Simulation summary

BaSiSe3 (space group C2/m) was studied in PET-OMat-S (machine-learned potential), where its formation energy equals -1.1 eV per atom. Within PBEsol, Ti3Pd3GeSi2 (space group Imm2) is found to have a formation energy of -0.7 eV per atom.